Calculated properties

Crystal; Space group; System; Theory; Remark; Work function [eV]
cobalt nickel silicide Co2NiSi3; -; (11-20) surface slab, parent-cubic {110} orientation, thickness of about 8 Å, with replacement of the outermost cobalt by iridium; DFT-r2SCAN; -; 4.76
tetragonal Fe-Al compound Fe2Al(100) surface; I4/mmm, tetragonal; 4.3-Å-thick slab; r²SCAN+rVV10; -; 3.93
orthorhombic NbHf3CN2(010) surface; Imm2, orthorhombic; 9.0-Å-thick slab; DFT-HSE06; -; 3.04
Mg5In4Al; P4/mmm; (110) surface, 4.5 Å film; DFT-HSE06; -; 3.80
platinum iron oxide PtFeO2; -; (11-20) surface slab, ≈8-Å-thick layer, indices in the ordered crystal's lattice basis; vdW-DF2; -; 4.68
ordered Sn0.75Ge0.25SSe; -; N-on-S substitution (NS) (site 3 of 4) in a sheet, 1 in every 12 substituted; DFT-PBEsol; -; 5.95
trigonal Mg-Rh-Cu compound Mg3RhCu2(10-10) surface; P-3m1, trigonal; 3.8-Å-thick slab; DFT-r2SCAN; -; 3.51
tetragonal La-Rh-Pd-Ga compound LaRhPdGa2(100) surface; P4/nmm, tetragonal; 6.5-Å-thick slab; DFT-r2SCAN; -; 3.80
tetragonal lanthanum cobalt germanide LaCoGe3(100) surface; I4mm, tetragonal; 8.6-Å-thick slab; DFT-PBEsol; -; 4.06
tetragonal potassium rhodium phosphide KRh2P2(101) surface; I4/mmm, tetragonal; 7.4-Å-thick slab; DFT (LDA); -; 4.66
ZrGa2; Cmmm; (010) surface, 6.4 Å film; AM05; doubtful; 3.72
ZrTiPd2; P4/mmm; (110) surface, 6.5 Å film; HSEsol; -; 3.90
Cu5Al2; R-3m; (0001) surface, 14.3 Å film; DFT-r2SCAN; -; 4.91
hexagonal Zr-Ag-Al compound ZrAgAl(11-20) surface; P63/mmc, hexagonal; 6.8-Å-thick slab; rev-vdW-DF2; -; 4.64
cubic BaSi2(001) surface; -; 8.3-Å-thick slab; DFT (LDA); -; 3.37
monoclinic titanium tungsten nickel silicide TiWNi2Si2(010) surface; P21/m, monoclinic; 9.0-Å-thick slab; optB86b-vdW; -; 4.80